Relaxed structures from a DFT study of these cases:
- a regular Si-Si bond with added H and F near the interface of SiO2 on Si0.75Ge0.25(001) strained to Si
- a regular Si-Si bond near the interface of SiO2 on Si0.75Ge0.25(001) strained to Si

They can include metastable forms and reference structures, such as a clean host or a free molecule. Learned potentials proposed many of the starting structures, and made any amorphous part.

A periodic cell (FGe20H7O69Si113, charge +2), relaxed in r2SCAN:
210
Lattice="10.8886 0 0 0 10.8886 0 0.5327 0.1803 30.2467" pbc="T T T"
O 2.814 8.215 0.144
O 8.339 2.721 0.254
Si 4.422 4.118 0.616
Si 1.649 7.122 0.551
Si 3.94 9.339 0.585
Si 1.275 1.307 0.675
Si 7.261 1.577 0.744
Si 7.454 7.386 0.722
Si 9.144 9.116 0.707
Si 9.451 3.803 0.808
Si 2.821 5.433 1.82
Si 2.831 0.063 1.936
Si 5.59 8.222 1.912
Si 8.323 5.545 1.952
Si 0.098 8.226 1.95
Si 5.695 2.781 2.053
Si 8.313 10.861 2.084
Si 0.072 2.646 2.159
Si 4.211 6.796 3.213
Si 4.223 1.413 3.294
Si 1.518 4.101 3.294
Si 9.71 6.824 3.348
Si 1.486 9.575 3.3
Si 7.013 4.167 3.37
Si 6.865 9.564 3.376
Si 9.635 1.308 3.477
Si 2.885 8.191 4.636
Si 2.889 2.776 4.693
Ge 0.156 5.436 4.745
Ge 5.545 5.476 4.718
Si 8.31 8.205 4.7
Ge 5.523 0.04 4.769
Si 8.328 2.778 4.768
Ge 0.146 10.845 4.814
Ge 1.537 1.41 6.121
Ge 6.95 1.422 6.144
Si 4.213 4.098 6.114
Ge 1.553 6.852 6.102
Ge 6.956 6.851 6.116
Si 4.176 9.515 6.109
Si 9.685 4.079 6.152
Si 9.638 9.505 6.151
Si 0.147 2.743 7.546
Si 5.57 2.781 7.529
Si 8.321 5.448 7.509
Si 2.893 5.463 7.521
Si 0.14 8.182 7.515
Si 5.559 8.207 7.517
Si 2.867 10.886 7.518
Si 8.323 10.908 7.529
Si 4.214 1.395 8.833
Si 9.665 6.826 8.843
Si 9.668 1.387 8.899
Si 1.539 4.089 8.861
Si 6.97 4.098 8.876
Si 4.225 6.837 8.888
Si 1.507 9.528 8.87
Si 6.957 9.54 8.852
Si 2.907 2.751 10.245
Ge 11.026 5.45 10.234
Si 8.314 8.176 10.226
Ge 5.575 10.919 10.228
Si 8.324 2.767 10.287
Ge 5.602 5.458 10.292
Si 2.872 8.204 10.277
Ge 11.017 10.866 10.297
Ge 1.573 1.377 11.646
Si 4.249 9.554 11.626
Ge 6.931 1.404 11.671
Si 4.239 4.074 11.66
Si 9.671 4.133 11.654
Ge 1.51 6.813 11.668
Ge 7.001 6.845 11.704
Si 9.622 9.477 11.65
Si 11.069 2.785 12.963
Si 2.923 5.442 13.039
Si 5.593 8.246 13.043
Si 8.257 10.829 13.009
Si 5.583 2.784 13.113
Si 8.375 5.475 13.128
Si 10.954 8.129 13.061
Si 2.964 10.904 13.055
Si 9.639 1.407 14.16
Si 1.56 9.466 14.245
Si 1.562 4.068 14.355
Si 4.252 6.875 14.361
Si 4.271 1.388 14.485
Si 6.992 4.13 14.462
Si 6.928 9.525 14.491
Si 9.65 6.833 14.599
Si 10.84 10.701 15.324
H 9.819 9.639 15.532
Si 8.366 2.65 15.684
Si 2.777 8.113 15.721
Si 2.97 2.832 15.823
Ge 11.09 5.349 15.834
Ge 5.677 5.621 15.796
Ge 5.593 10.9 15.943
Si 8.165 8.157 15.988
O 0.366 0.339 16.795
Si 10.065 3.546 16.985
Si 4.156 4.426 17.033
O 2.167 2.135 17.081
Si 3.901 9.608 17.065
Si 7.337 1.16 17.174
Si 1.809 6.476 17.161
Si 0.638 1.774 17.489
Ge 6.722 7.028 17.517
O 3.009 5.457 17.598
O 8.514 10.991 17.639
H 2.945 10.554 17.697
Si 8.866 9.411 17.812
O 5.008 3.845 18.283
H 9.62 3.958 18.328
O 10.341 8.92 18.286
O 6.847 1.978 18.485
O 1.164 6.995 18.553
Si 5.168 8.526 18.646
O 0.479 1.496 19.044
Si 6.293 3.356 19.136
O 9.52 6.449 19.097
F 8.046 9.001 19.141
O 7.505 4.441 19.185
Si 10.693 7.59 19.191
Si 7.957 6.008 19.379
O 5.647 9.876 19.456
O 4.581 7.498 19.775
Si 10.901 1.212 20.547
O 5.749 3.074 20.608
O 9.284 1.045 20.703
O 11.002 8.053 20.7
O 7.741 6.343 20.959
Si 5.53 10.359 21.007
O 0.67 10.686 21.007
O 4.594 0.767 21.163
O 3.166 2.924 21.294
O 0.513 2.488 21.368
Si 4.463 7.612 21.4
Si 4.644 2.339 21.533
O 6.997 10.744 21.533
Si 10.91 9.355 21.667
Si 8.538 0.145 21.843
O 1.503 4.876 21.84
O 2.954 7.19 21.782
O 4.842 9.133 21.821
O 9.335 9.628 21.948
Si 1.752 3.265 22.031
O 5.48 6.613 22.145
Si 6.992 6.109 22.387
Si 2.295 6.01 22.672
O 7.009 4.548 22.838
O 5.176 2.589 23.044
O 0.799 9.075 23.045
O 8.667 0.933 23.239
O 3.506 5.221 23.402
O 1.728 2.747 23.554
O 7.639 6.984 23.59
Si 6.23 3.531 23.84
O 1.372 6.644 23.83
H 2.261 3.191 24.22
Si 0.643 8.018 24.252
O 9.985 7.694 24.474
Si 8.094 1.214 24.71
O 7.227 2.578 24.677
O 5.428 4.428 24.93
Si 3.986 5.14 24.93
Si 8.535 7.209 24.917
O 7.19 10.823 25.169
O 2.85 4.209 25.627
O 4.071 6.609 25.58
O 1.263 8.618 25.603
O 9.359 1.448 25.698
O 8.655 5.799 25.728
O 7.941 8.363 25.9
O 5.43 8.877 25.986
H 2.806 10.587 26.04
Si 6.893 9.57 26.154
O 0.769 2.73 26.416
Si 4.545 7.699 26.674
Si 2.131 9.452 26.674
Si 10.157 2.254 26.839
Si 2.056 3.581 26.878
O 9.333 3.61 27.201
Si 8.945 5.187 27.192
O 3.239 8.423 27.307
O 3.105 2.608 27.634
O 5.264 4.185 27.671
O 6.966 10.191 27.664
O 1.659 4.812 27.842
O 5.403 6.873 27.794
O 1.142 10.017 27.834
O 10.175 6.035 27.873
O 5.405 1.478 27.956
O 10.328 1.213 28.086
O 7.603 5.367 28.077
Si 4.575 2.832 28.252
Si 6.02 5.474 28.327
Si 6.173 0.254 28.693
Si 0.568 5.569 28.745
Si 11.01 10.809 28.789
O 9.906 9.764 29.387
O 1.344 6.789 29.486
H 7.709 7.327 29.536
O 5.102 10.226 29.507
O 7.222 0.945 29.711
O 10.907 4.51 29.836
H 2.338 2.415 29.923
O 4.446 3.106 29.855
O 5.775 5.386 29.946
O 0.881 0.391 30.144

A periodic cell (FGe20H7O69Si113), relaxed in r2SCAN:
210
Lattice="10.8886 0 0 0 10.8886 0 0.5327 0.1803 30.2467" pbc="T T T"
O 2.815 8.202 0.147
O 8.334 2.714 0.248
Si 4.41 4.117 0.642
Si 1.655 7.106 0.584
Si 3.936 9.325 0.623
Si 1.28 1.302 0.71
Si 9.148 9.109 0.744
Si 7.256 1.572 0.763
Si 9.445 3.789 0.834
Si 7.457 7.386 0.753
Si 2.816 5.423 1.838
Si 5.587 8.215 1.934
Si 2.831 0.052 1.956
Si 8.328 5.536 1.962
Si 0.103 8.211 1.96
Si 5.694 2.778 2.056
Si 8.301 10.858 2.091
Si 0.055 2.629 2.179
Si 4.212 6.785 3.247
Si 4.223 1.411 3.318
Si 1.511 4.086 3.319
Si 1.484 9.564 3.329
Si 7.013 4.161 3.392
Si 9.709 6.816 3.371
Si 6.861 9.56 3.402
Si 9.625 1.288 3.511
Si 2.884 8.185 4.64
Si 2.889 2.772 4.704
Ge 5.546 5.46 4.729
Si 8.309 8.199 4.706
Ge 5.52 0.034 4.782
Si 8.327 2.769 4.772
Ge 0.152 5.427 4.759
Ge 0.145 10.834 4.824
Ge 1.534 1.406 6.141
Si 4.209 4.092 6.143
Ge 6.955 6.847 6.136
Ge 1.553 6.853 6.12
Si 4.168 9.51 6.13
Ge 6.947 1.424 6.165
Si 9.675 4.071 6.174
Si 9.636 9.494 6.173
Si 0.144 2.739 7.548
Si 5.568 2.775 7.537
Si 8.315 5.44 7.515
Si 2.892 5.466 7.524
Si 0.135 8.172 7.522
Si 5.559 8.204 7.517
Si 2.86 10.884 7.521
Si 8.329 10.908 7.523
Si 4.207 1.394 8.85
Si 9.658 1.391 8.918
Si 1.536 4.09 8.868
Si 6.964 4.096 8.902
Si 4.221 6.842 8.908
Si 9.666 6.809 8.864
Si 1.499 9.526 8.886
Si 6.962 9.544 8.852
Si 2.907 2.765 10.241
Ge 11.023 5.424 10.24
Si 8.313 8.177 10.209
Ge 5.586 10.924 10.207
Si 8.319 2.766 10.302
Ge 5.593 5.457 10.295
Si 2.869 8.21 10.28
Ge 11.014 10.873 10.293
Ge 1.565 1.401 11.648
Si 9.609 9.484 11.641
Si 4.265 9.575 11.618
Ge 6.905 1.411 11.694
Si 4.229 4.081 11.687
Si 9.679 4.114 11.693
Ge 1.507 6.799 11.673
Ge 7 6.852 11.702
Si 11.061 2.755 13.012
Si 10.944 8.127 13.02
Si 5.588 8.249 13.019
Si 8.225 10.814 12.993
Si 3.005 10.959 13.014
Si 5.559 2.791 13.144
Si 2.908 5.437 13.062
Si 8.38 5.491 13.116
Si 1.604 9.47 14.113
Si 9.597 1.347 14.194
Si 1.554 4.066 14.417
Si 4.257 6.891 14.362
Si 7.004 4.145 14.461
Si 6.907 9.522 14.488
Si 4.224 1.436 14.568
Si 9.64 6.87 14.589
Si 11.094 10.841 15.262
Si 8.385 2.678 15.688
Si 2.78 8.179 15.671
Ge 11.083 5.412 15.833
Ge 5.717 5.663 15.787
Ge 5.599 10.921 15.934
Si 2.994 2.945 15.961
Si 8.177 8.195 15.973
F 10.448 9.697 16.2
O 1.003 0.869 16.31
Si 10.068 3.619 17.005
Si 4.175 4.579 17.074
Si 1.787 6.592 17.13
Si 3.91 9.63 17.067
Si 7.32 1.214 17.158
Si 0.769 1.973 17.476
O 2.281 2.582 17.451
Ge 6.752 7.064 17.512
O 3.029 5.635 17.611
O 8.503 0.189 17.67
H 2.98 10.579 17.737
Si 8.742 9.462 17.855
H 9.594 4 18.348
O 6.77 2.059 18.436
O 4.991 4.028 18.374
O 1.1 7.167 18.492
Si 5.18 8.518 18.627
O 10.128 9.032 18.616
O 0.355 1.187 18.817
H 7.761 9.054 18.889
Si 6.279 3.43 19.138
O 7.521 4.478 19.23
O 9.534 6.463 19.198
Si 10.662 7.647 19.275
Si 7.956 6.049 19.406
O 5.697 9.854 19.461
O 4.606 7.507 19.791
Si 10.919 1.161 20.392
O 5.788 3.083 20.621
O 9.318 1.065 20.701
O 11.085 8.024 20.795
O 0.618 2.53 20.993
O 7.71 6.385 20.992
Si 5.561 10.362 20.995
O 0.706 10.702 21.01
O 4.618 0.768 21.14
O 3.212 2.947 21.28
Si 4.476 7.631 21.405
Si 4.676 2.339 21.518
O 7.03 10.759 21.516
O 1.522 4.916 21.698
Si 10.952 9.373 21.689
Si 8.57 0.166 21.835
O 2.959 7.237 21.789
O 4.877 9.148 21.833
Si 1.737 3.298 21.859
O 9.366 9.646 21.927
O 5.453 6.614 22.186
Si 6.97 6.119 22.415
Si 2.269 6.028 22.609
O 6.997 4.553 22.856
O 5.187 2.561 23.039
O 0.804 9.138 23.1
O 8.667 0.942 23.242
O 1.52 2.777 23.37
O 3.441 5.213 23.374
O 7.607 6.984 23.629
O 1.295 6.635 23.74
Si 6.213 3.524 23.845
H 2.001 3.191 24.094
Si 0.621 8.013 24.244
O 9.955 7.72 24.452
Si 8.079 1.208 24.715
O 7.213 2.576 24.685
O 5.371 4.413 24.906
Si 3.925 5.122 24.902
Si 8.525 7.215 24.941
O 7.174 10.81 25.157
O 2.784 4.184 25.579
O 4.024 6.589 25.561
O 1.259 8.524 25.62
O 9.338 1.436 25.707
O 8.676 5.808 25.746
O 7.939 8.37 25.924
O 5.423 8.845 25.957
H 2.758 10.536 25.995
Si 6.871 9.566 26.16
O 0.756 2.699 26.398
Si 4.532 7.673 26.656
Si 2.107 9.411 26.674
Si 10.147 2.236 26.85
Si 2.034 3.566 26.868
O 9.336 3.603 27.194
Si 8.949 5.182 27.215
O 3.242 8.411 27.301
O 3.098 2.61 27.616
O 5.261 4.166 27.659
O 6.927 10.194 27.658
O 1.63 4.799 27.82
O 5.4 6.844 27.756
O 1.113 9.993 27.811
O 10.171 6.026 27.902
O 5.375 1.462 27.967
O 10.322 1.191 28.084
O 7.592 5.351 28.071
Si 4.561 2.825 28.264
Si 6.009 5.454 28.331
Si 6.154 0.249 28.721
Si 0.569 5.549 28.775
Si 11.011 10.793 28.805
O 9.912 9.759 29.41
O 1.362 6.76 29.499
O 5.098 10.213 29.53
H 7.711 7.33 29.564
O 7.219 0.952 29.705
O 10.91 4.476 29.842
O 4.433 3.115 29.855
O 5.753 5.381 29.938
H 2.34 2.428 29.972
O 0.923 0.39 30.118

A periodic cell (FGe20H7O69Si113), relaxed in r2SCAN:
210
Lattice="10.8886 0 0 0 10.8886 0 0.5327 0.1803 30.2467" pbc="T T T"
O 2.824 8.2 0.141
O 8.341 2.712 0.243
Si 4.417 4.121 0.633
Si 1.664 7.107 0.582
Si 3.947 9.323 0.615
Si 1.287 1.3 0.703
Si 7.464 7.383 0.748
Si 9.155 9.108 0.737
Si 7.263 1.57 0.758
Si 9.452 3.786 0.831
Si 2.823 5.421 1.835
Si 2.838 0.05 1.948
Si 5.593 8.21 1.93
Si 5.699 2.778 2.047
Si 8.333 5.532 1.958
Si 0.109 8.21 1.956
Si 8.307 10.855 2.087
Si 0.06 2.622 2.176
Si 4.219 6.78 3.245
Si 4.227 1.411 3.309
Si 1.516 4.082 3.313
Si 1.491 9.561 3.323
Si 7.018 4.156 3.389
Si 9.714 6.813 3.365
Si 6.866 9.557 3.397
Si 9.631 1.28 3.511
Si 2.888 8.181 4.636
Si 2.893 2.768 4.699
Ge 5.551 5.453 4.73
Si 8.313 8.195 4.7
Ge 5.521 0.031 4.774
Si 8.329 2.761 4.769
Ge 0.154 5.421 4.752
Ge 0.152 10.824 4.824
Ge 1.54 1.401 6.138
Si 4.21 4.086 6.144
Ge 1.554 6.847 6.113
Ge 6.963 6.843 6.133
Si 4.171 9.506 6.124
Ge 6.945 1.416 6.161
Si 9.678 4.065 6.169
Si 9.64 9.482 6.173
Si 0.147 2.732 7.543
Si 5.567 2.766 7.539
Si 8.319 5.432 7.513
Si 2.888 5.462 7.52
Si 0.133 8.153 7.525
Si 5.564 8.202 7.51
Si 2.863 10.877 7.519
Si 8.328 10.899 7.516
Si 4.211 1.381 8.856
Si 9.649 1.39 8.906
Si 1.536 4.082 8.868
Si 6.962 4.093 8.898
Si 4.221 6.842 8.895
Si 9.676 6.778 8.879
Si 1.491 9.522 8.876
Si 6.971 9.53 8.851
Si 2.902 2.756 10.24
Si 8.314 8.148 10.208
Ge 5.609 10.921 10.21
Si 8.322 2.771 10.3
Ge 11.023 5.383 10.275
Ge 5.58 5.451 10.285
Si 2.868 8.21 10.263
Ge 10.993 10.865 10.275
Ge 1.523 1.407 11.627
Si 9.601 9.47 11.63
Si 4.262 9.578 11.597
Ge 6.922 1.426 11.7
Si 4.229 4.072 11.685
Si 9.669 4.071 11.749
Ge 1.526 6.788 11.66
Ge 6.996 6.822 11.701
Si 2.993 0.106 12.952
Si 10.961 8.121 12.989
Si 5.569 8.227 12.989
Si 8.224 10.807 12.986
Si 11.029 2.678 13.088
Si 2.909 5.419 13.065
Si 5.573 2.809 13.153
Si 8.353 5.463 13.153
Si 1.658 9.459 14.034
Si 9.621 1.187 14.316
Si 1.515 4.081 14.422
Si 4.304 6.844 14.36
Si 6.838 9.557 14.436
Si 4.156 1.494 14.515
Si 7.02 4.093 14.557
Si 9.632 6.896 14.553
Si 0.305 10.666 15.387
Si 2.802 8.143 15.591
Si 8.357 2.521 15.789
Ge 11.008 5.403 15.834
Ge 5.782 5.717 15.876
Si 8.242 8.354 15.881
Ge 5.447 10.927 15.852
Si 3.01 3.04 15.957
O 1.114 0.816 16.322
F 11.014 9.317 16.342
Si 10.06 3.556 17.014
H 9.874 0.154 17.07
Si 4.119 4.721 17.134
Si 1.688 6.678 17.062
Si 3.877 9.574 17.053
Si 7.034 1.158 17.221
O 2.317 2.612 17.437
Si 0.827 1.954 17.452
Ge 6.897 7.215 17.518
Si 9.047 9.884 17.458
O 2.921 5.743 17.621
H 2.921 10.471 17.756
O 7.785 10.799 17.98
O 0.944 7.403 18.325
O 6.474 2.157 18.368
H 9.64 3.911 18.386
O 4.84 4.212 18.504
Si 5.233 8.553 18.618
O 9.678 9.023 18.701
O 0.415 1.205 18.822
Si 6.148 3.526 19.151
O 7.448 4.509 19.166
O 9.559 6.397 19.203
Si 10.521 7.718 19.216
Si 7.964 6.05 19.393
O 5.715 9.875 19.47
O 4.677 7.513 19.771
Si 10.929 1.2 20.389
O 9.323 1.094 20.672
O 5.756 3.15 20.657
O 11.036 8.105 20.704
O 0.6 2.576 20.992
O 7.725 6.362 20.984
Si 5.572 10.385 20.997
O 0.71 10.745 21.016
O 4.63 0.793 21.141
O 3.193 2.936 21.328
Si 4.511 7.643 21.384
Si 4.67 2.356 21.546
O 7.035 10.792 21.522
O 1.537 4.946 21.682
Si 10.943 9.409 21.664
Si 8.574 0.211 21.825
O 2.99 7.243 21.75
O 4.889 9.162 21.826
Si 1.718 3.328 21.871
O 9.37 9.696 21.95
O 5.479 6.634 22.186
Si 6.99 6.12 22.414
Si 2.3 6.046 22.589
O 7.005 4.559 22.872
O 5.196 2.562 23.064
O 0.818 9.127 23.051
O 8.666 1.01 23.221
O 1.458 2.834 23.384
O 3.463 5.223 23.359
O 7.647 6.99 23.614
O 1.334 6.654 23.726
Si 6.22 3.534 23.863
H 1.948 3.236 24.108
Si 0.65 8.029 24.221
O 9.99 7.726 24.457
Si 8.091 1.228 24.707
O 7.215 2.591 24.715
O 5.374 4.429 24.916
Si 3.928 5.138 24.895
Si 8.554 7.223 24.933
O 7.199 10.815 25.135
O 4.025 6.606 25.55
O 2.781 4.204 25.569
O 1.301 8.57 25.579
O 9.354 1.442 25.696
O 8.696 5.816 25.74
O 7.961 8.38 25.91
O 5.443 8.85 25.943
H 2.786 10.577 26.019
Si 6.89 9.575 26.143
O 0.767 2.705 26.394
Si 4.545 7.684 26.644
Si 2.129 9.436 26.665
Si 10.158 2.241 26.844
Si 2.044 3.575 26.861
O 9.345 3.608 27.189
Si 8.961 5.187 27.209
O 3.258 8.429 27.291
O 3.112 2.617 27.598
O 6.94 10.205 27.641
O 5.276 4.167 27.653
O 5.408 6.847 27.743
O 1.641 4.802 27.821
O 1.115 9.992 27.798
O 10.181 6.028 27.902
O 5.381 1.462 27.965
O 10.331 1.194 28.077
O 7.602 5.358 28.062
Si 4.571 2.829 28.256
Si 6.018 5.459 28.323
Si 6.165 0.249 28.712
Si 0.578 5.55 28.776
Si 11.017 10.793 28.796
O 9.918 9.76 29.404
O 1.37 6.761 29.498
O 5.114 10.204 29.521
H 7.717 7.329 29.559
O 7.229 0.949 29.698
O 4.436 3.121 29.846
O 10.918 4.475 29.842
O 5.759 5.386 29.929
H 2.345 2.429 29.966
O 0.933 0.387 30.107

A periodic cell (FGe20H7O69Si113), relaxed in r2SCAN:
210
Lattice="10.8886 0 0 0 10.8886 0 0.5327 0.1803 30.2467" pbc="T T T"
O 2.817 8.209 0.129
O 8.332 2.729 0.241
Si 1.653 7.12 0.571
Si 3.934 9.333 0.609
Si 1.273 1.305 0.704
Si 4.409 4.123 0.658
Si 7.459 7.388 0.747
Si 9.148 9.109 0.74
Si 7.258 1.585 0.758
Si 9.441 3.798 0.838
Si 2.812 5.435 1.828
Si 2.83 0.058 1.945
Si 5.587 8.223 1.918
Si 8.328 5.543 1.961
Si 0.109 8.22 1.951
Si 5.702 2.785 2.057
Si 8.307 10.868 2.075
Si 0.057 2.637 2.174
Si 4.216 6.792 3.233
Si 4.228 1.414 3.301
Si 1.515 4.095 3.304
Si 1.488 9.569 3.321
Si 7.019 4.167 3.392
Si 9.721 6.822 3.355
Si 6.867 9.57 3.379
Si 9.629 1.292 3.501
Si 2.893 8.191 4.628
Si 2.901 2.781 4.678
Ge 0.162 5.434 4.741
Ge 5.553 5.471 4.72
Si 8.325 8.216 4.674
Ge 5.529 0.04 4.761
Si 8.336 2.773 4.763
Ge 0.149 10.841 4.813
Ge 1.55 1.415 6.11
Ge 6.954 1.424 6.149
Si 4.217 4.094 6.125
Ge 1.565 6.852 6.104
Ge 6.98 6.869 6.098
Si 4.184 9.516 6.109
Si 9.691 4.078 6.153
Si 9.642 9.498 6.161
Si 0.167 2.744 7.515
Si 5.579 2.778 7.517
Si 2.904 5.463 7.507
Si 8.338 5.467 7.475
Si 0.151 8.177 7.501
Si 5.591 8.217 7.483
Si 2.876 10.896 7.487
Si 8.328 10.907 7.513
Si 4.215 1.394 8.831
Si 6.985 4.126 8.841
Si 9.687 6.816 8.847
Si 1.526 9.535 8.847
Si 9.682 1.394 8.87
Si 1.548 4.082 8.856
Si 4.264 6.844 8.853
Si 6.961 9.55 8.86
Si 2.916 2.752 10.232
Si 8.359 2.814 10.211
Ge 11.052 5.433 10.224
Si 2.936 8.225 10.205
Si 8.329 8.173 10.196
Ge 5.571 10.934 10.218
Ge 11.026 10.867 10.245
Ge 5.613 5.457 10.255
Ge 1.565 1.371 11.626
Ge 6.941 1.498 11.584
Ge 1.611 6.812 11.581
Si 9.64 9.484 11.609
Si 4.255 9.56 11.639
Si 4.255 4.082 11.651
Si 9.691 4.117 11.662
Ge 7.014 6.833 11.682
Si 11.046 8.099 12.915
Si 8.252 10.918 12.859
Si 11.085 2.763 12.969
Si 2.977 5.466 13.022
Si 5.633 8.245 13.012
Si 2.93 10.9 13.042
Si 5.61 2.819 13.093
Si 8.38 5.461 13.105
Si 9.627 1.378 14.159
Si 1.524 9.438 14.242
Si 1.593 4.084 14.329
Si 6.997 9.615 14.345
Si 4.274 1.396 14.428
Si 9.757 6.841 14.439
Si 4.318 6.883 14.386
Si 7.003 4.151 14.516
Si 10.553 10.412 15.192
Si 8.879 8.772 15.468
Si 8.301 2.544 15.696
Si 2.762 8.075 15.691
Si 2.975 2.815 15.774
Ge 11.077 5.326 15.799
Ge 5.795 5.747 15.918
Ge 5.55 10.854 15.851
O 2.039 1.905 16.829
O 10.984 10.977 16.834
Si 10.012 3.494 16.932
Si 3.897 9.561 17.032
Si 4.174 4.454 17.066
Si 1.777 6.458 17.146
Si 7.216 1.032 17.184
Si 0.545 1.687 17.394
H 10.82 10.287 17.534
O 2.976 5.442 17.616
H 2.949 10.531 17.646
O 8.169 10.701 17.708
Ge 6.804 7.21 17.781
Si 8.459 9.055 17.83
O 10.107 8.78 18.2
H 9.653 3.855 18.32
O 4.964 3.845 18.354
O 6.791 1.951 18.463
O 1.115 7.023 18.522
Si 5.075 8.522 18.721
O 0.461 1.298 18.942
Si 6.274 3.322 19.151
O 7.49 4.402 19.224
O 9.529 6.33 19.203
Si 10.617 7.547 19.172
Si 7.939 5.966 19.489
F 8.086 8.96 19.462
O 5.569 9.885 19.514
O 4.336 7.596 19.854
Si 10.905 1.2 20.49
O 5.77 3.001 20.64
O 10.964 8.108 20.648
O 9.295 1.076 20.703
O 7.801 6.242 21.094
Si 5.515 10.36 21.06
O 0.67 10.71 21.051
O 4.535 0.738 21.244
O 0.561 2.547 21.157
O 3.183 2.954 21.289
Si 4.415 7.64 21.471
O 6.982 10.812 21.537
Si 4.636 2.317 21.562
Si 10.883 9.363 21.666
Si 8.528 0.187 21.843
O 1.514 4.921 21.789
Si 1.74 3.305 21.948
O 4.908 9.122 21.925
O 2.923 7.27 21.958
O 9.325 9.676 21.989
O 5.444 6.564 22.093
Si 6.941 6.071 22.451
Si 2.253 6.018 22.72
O 6.951 4.516 22.92
O 0.769 9.026 23.036
O 5.129 2.563 23.085
O 8.64 0.99 23.238
O 3.455 5.202 23.433
O 1.6 2.767 23.46
O 7.509 6.966 23.68
Si 6.171 3.493 23.905
O 1.264 6.58 23.861
H 2.086 3.192 24.174
Si 0.566 7.985 24.252
O 9.893 7.707 24.432
Si 8.068 1.196 24.725
O 7.162 2.536 24.742
O 5.357 4.385 24.983
Si 3.923 5.111 24.965
Si 8.476 7.195 24.957
O 7.193 10.771 25.145
O 2.769 4.178 25.621
O 4.025 6.585 25.599
O 1.182 8.576 25.609
O 9.329 1.435 25.713
O 8.66 5.785 25.748
O 7.911 8.338 25.965
O 5.402 8.858 25.986
H 2.738 10.543 25.968
Si 6.863 9.557 26.174
O 0.733 2.701 26.436
Si 4.508 7.689 26.683
Si 2.071 9.432 26.655
Si 10.119 2.236 26.868
Si 2.013 3.563 26.905
O 9.301 3.598 27.214
Si 8.925 5.178 27.224
O 3.193 8.42 27.284
O 3.078 2.608 27.651
O 5.219 4.196 27.687
O 6.928 10.217 27.657
O 1.62 4.811 27.839
O 5.367 6.873 27.802
O 1.103 10.03 27.803
O 10.148 6.023 27.907
O 5.373 1.487 27.968
O 10.283 1.195 28.105
O 7.564 5.366 28.069
Si 4.546 2.838 28.284
Si 5.985 5.476 28.353
Si 6.149 0.269 28.717
Si 0.552 5.566 28.781
Si 10.992 10.801 28.809
O 9.908 9.747 29.403
O 1.343 6.785 29.493
O 5.09 10.227 29.517
H 7.723 7.33 29.557
O 7.214 0.965 29.704
O 4.431 3.115 29.877
O 10.908 4.493 29.854
H 2.328 2.423 29.958
O 5.755 5.39 29.961
O 0.9 0.393 30.127
